Calculated properties

Task: estimate the SevenNet-l3i5 (machine-learned potential) result for BiSrSbO6 [P312].
Answer: polycrystalline shear modulus in the Voigt-Reuss-Hill approximation 36.56 GPa, Young's modulus (Voigt–Reuss–Hill average) 94.78 GPa, frequency of the highest optical mode at Γ in the computed cell 595.1 cm-1, alloy formation enthalpy from the P-31m parent compounds SrSb2O6 and SrBi2O6 5.650 meV atom⁻¹, Poisson's ratio (Voigt–Reuss–Hill average) 0.296 and longitudinal acoustic velocity (polycrystalline average) 4.607 km/s

Task: estimate the PBE result for InSc2Y2N5 (100) [C2/m] (4.8 Å thick film).
Answer: E_vac − EF 3.2 eV

Q: What does PET-OMAD-S (machine-learned potential) give for ZnCd4S2Se3 (100) [Imm2] (6.2 Å thick film)?
A: The E_surf is 0.4 J/m².

Task: estimate the PBE result for neutral Si_i in Si-XII (calculated in a cell of 32 atoms).
Answer: computed HOMO-LUMO gap 0.000 eV

Q: What does PBE give for rutile VO2 (100) (11.3 Å thick film) (remark: doubtful: it includes the strain energy of another functional's geometry)?
A: The E_surf is 0.6 J/m².

Task: estimate the SevenNet-l3i5 (machine-learned potential) result for In2Co5TiN2 [I4/mmm].
Answer: polycrystalline shear modulus in the Voigt-Reuss-Hill approximation 54.87 GPa, Young's modulus (Voigt–Reuss–Hill average) 151.8 GPa, frequency of the highest optical mode at Γ in the computed cell 642.4 cm-1, alloy formation enthalpy from the Pm-3m parent compounds Ti3InN and Co3InN 7.215 meV atom⁻¹, Poisson's ratio (Voigt–Reuss–Hill average) 0.384 and longitudinal acoustic velocity (polycrystalline average) 5.896 km/s

In the lab, bulk PbS (rocksalt, Fm-3m) shows a smallest direct gap of 0.41 eV (300 K).
Task: estimate the LDA result for the (001) face of galena (PbS) (5.9 Å thick film).
Answer: computed smallest valence-to-conduction band gap at the same k-point 1.480 eV

In experiments on bulk AlAs (F-43m), the band gap is 2.2 eV (298 K).
Task: estimate the HSE06@PBE result for zinc blende AlAs (110) (18.2 Å thick film).
Answer: computed Eg 1.6 eV

Task: estimate the AM05 result for Au_Co (next to 6 Co and 6 Cu) in AgCuCo2 [P-6m2] (25% Au doping).
Answer: density of states N(E) averaged over approximately EF ± 0.4 eV 0.982 states/eV per atom, DOS spin polarization near EF -66.26 % and max. atomic spin moment ms 1.692 μB

Q: What does optB88-vdW give for Te substituting for Br in a sheet of Ca2CuO2Br2 (1 in 8) (remark: doubtful)?
A: The density of states N(E) averaged over approximately EF ± 0.4 eV is 0.234 states/eV per atom.

Q: What does PBE give for Sb_Te in Cd3Se2Te [P3m1] (1-in-4 replacement)?
A: The lattice parameter a is 4.451 Å, the unit cell dimension c is 11.12 Å, the ⟨d⟩ from the doped site to its 4 NNs is 2.801 Å and the volume change per atom is -0.265 %.

Task: estimate the PBE result for the (001) surface of YNbO4 [P2/c] (5.3 Å film).
Answer: conduction band minimum below the vacuum level 3.0 eV